Task: estimate the rev-vdW-DF2 result for Ru(acac)2(CO)2 adsorbed on Ru(0001) (acac: acetylacetonate).
Answer: nearest-neighbor distance from adsorbate Ru to surface Ru 2.90 Å, d(O_ads–Ru_surf), shortest 2.08 Å, d(C_ads–Ru_surf), shortest 1.91 Å, d(H_ads–Ru_surf), shortest 1.86 Å, max. C-C bond length (adsorbate) 1.51 Å and longest intra-adsorbate Ru-O bond length 2.15 Å